Q: What does PBEsol ΔSCF on r2SCAN+rVV10 geometries give for a C atom (in C3H9ClSbSiTe; bonded to 3 H and Si; one of 3 alike) of the adsorbed product of the step O-SbCl2* + Te(SiMe3)2 → O-SbCl(Te(SiMe3))* + SiMe3Cl (earlier: SbCl3 binds at O-H and loses Cl as HCl) on SiO₂(101) (α-cristobalite, single SiOH: 4.9 nm⁻²) (coverage 0.61 per nm²) (remark: its lab check passed, but had no case like this; the product may have lower forms; less sure, as electrons probably drifted into a level that the hole pulls down)?
A: The BE(C 1s) relative to E_vac of the surface prior to adsorption (single-line experimental calibration) is 289.50 eV.

Q: What does r2SCAN+rVV10 give for barium-doped tetragonal Hf₀.₂₅Zr₀.₇₅O₂ (space group P42/nmc) with Ba on 3.12% of its cation sites and compensating vacancies on 1.56% of its O sites (stress-free, one quasi-random Zr24Hf7BaO63 cell) (remark: the tetragonal cell is distorted, and is tetragonal only on average)?
A: The calculated density is 7.025 g cm⁻³ and the effective infrared-active mode frequency is 233 1/cm.

Task: estimate the GGA-PBEsol result for HfO₂:Gd (Pca2₁, 6.25% cation-site substitution, 1.56% of O sites vacant for charge balance) ((111) film at +2% biaxial strain, one quasi-random Hf30Gd2O63 cell, uniform polarization reversal with oxygen crossing the cation planes, through Pbcm) (remark: not checked against measurements).
Answer: polarization reversal barrier 170.0 meV per formula unit, total energy change on polarization reversal with the dopant configuration frozen -2.3 meV per formula unit and c-axis spontaneous polarization, half the polarization change on switching 70.2 μC cm⁻²

Q: What does r2SCAN ΔSCF on HSE06 geometries give for an O atom (bonded to 2 Si at 1.62 to 1.64 Å and 1 In at 2.48 Å; 5.0 Å from the defect's centre; 0.5 Å into the amorphous SiO2 from the interface) at an O vacancy (charge 0; 2.9 Å into the amorphous SiO2 from the interface) in a stack of model 2 of the amorphous SiO₂/amorphous InGaZnO₄ heterostructure (remark: atoms' shifts narrowly missed their lab check; one small model of the interface; includes a wider rearrangement of the stack; atoms move off their sites; the carrier is trapped on other atoms nearby; includes this model's interface dipole; not converged with the cell's size)?
A: The ΔBE(O 1s) vs. the interior mean of defect-free amorphous InGaZnO₄ is 2.08 eV.

Task: estimate the RPBE on r2SCAN geometries result for the recoil ejection of O from the surface of reconstructed bare β-Ga₂O₃(010) (kick 25° from the outward normal at a random open azimuth to the O atom, which has 2 O-Ga bonds to the surface and is outermost, 1.37 nm² cell at 0 K) (remark: not checked against measurements).
Answer: single-point removal energy of neutral O with no geometry optimization 5.84 eV

Task: estimate the PBEsol ΔSCF on r2SCAN+rVV10 geometries result for a C atom (bonded to 3 H and C; one of 2 alike) of intact adsorbed SiH3(NEt2) on bare Cu(111) (coverage 1.14 per nm²) (remark: its lab check passed, but had no case like this; the hole is probably overscreened in this small cell).
Answer: BE(C 1s) relative to the Fermi edge with single-line experimental calibration 284.78 eV

Task: estimate the LDA result for perovskite SrTiO₃:Na,Ta (1 Na_Sr + 1 Ta_Ti per 8 f.u.) (one quasi-random cell, stress-free, space group Cm, pseudocubic axes a ≤ b ≤ c) (remark: the same calculation in PBEsol on the r2SCAN+rVV10 structure missed its lab check; its symmetry isn't settled).
Answer: ε_∞ along a 6.12, high-frequency dielectric constant along b 6.06 and high-frequency dielectric constant along c 6.06

Q: What does RPBE at r2SCAN's lattice give for a nearest-neighbor Al_Ge–Si_Ge pair in hexagonal GeO₂ (charge -1, C1 symmetry, local vibrational mode: the 3rd highest of 11) (remark: its lab check passed, but had no case like this; may lie within the host's longitudinal optical band)?
A: The wave number within the harmonic approximation is 944 1/cm.

Q: What does r²SCAN give for a phosphorus-on-silicon substitution adjacent to a vanadium-on-silicon substitution in 4H-SiC (4H polytype, charge +1, C1 symmetry, atom: the defect's P, with 4 C as neighbours)?
A: The largest eigenvalue of the on-site force-constant matrix (all other atoms held fixed) is 31.6 eV/Å², the on-site IFC (intermediate axis, other atoms fixed) is 29.9 eV/Å² and the lowest eigenvalue of the single-atom Hessian (all other atoms frozen) is 29.3 eV/Å².

Q: What does GGA-PBEsol give for the band of the rock of SiH3 bonded to Si (2 modes per cell) at the reacting site after the step Si2H6(g) → Si2H5* + H* (at the two atoms of one dimer (bare Si and bare Si)) on clean (001) surface of Si₀.₅Ge₀.₅, 2×1-reconstructed (2.5 nm² cell) (remark: the product may have lower forms)?
A: The harmonic vibrational frequency (intensity-weighted average) is 482 1/cm.

Task: estimate the RPBE result for Cu on a Si site at the Si-terminated NiSi₂(111)/Ti-terminated TiN(111) coincidence interface (one solute atom per 0.88 nm², matched at 7:12 surface cells, rotated by 10.9°, TiN strained by -2.8% and -2.8%) (remark: the same calculation in r2SCAN missed its lab check; an idealized interface, with no sites tried inside the TiN; the conductor would break within itself first).
Answer: change in ideal work of separation per segregant atom, Rice-Wang thermodynamic model, segregant on the NiSi₂ fracture surface (negative if embrittling) 0.05 eV

Task: estimate the r²SCAN result for an O atom (bonded to 1 In and 3 Zn; 3.30 Å from the defect) at interstitial H (charge -1; as a hydroxyl; nearest metals Zn at 2.2 Å, Zn at 2.2 Å, Zn at 2.6 Å, In at 2.7 Å and In at 2.9 Å) in amorphous indium zinc oxide with an atomic In:Zn ratio of 1:2 (remark: not checked against measurements; a learned potential made the glass; it may ionize in a larger cell; metals trap two of the electrons, and in HSE06 such forms are almost never as stable as charge +1; without the cell's charged background, about 0.2 eV higher per unit of positive charge; with the core hole its sign may differ).
Answer: O 1s binding energy shift without final-state effects, relative to the O average in the defect-free film 0.08 eV and defect-induced initial-state shift in the O 1s binding energy of the same atom 0.12 eV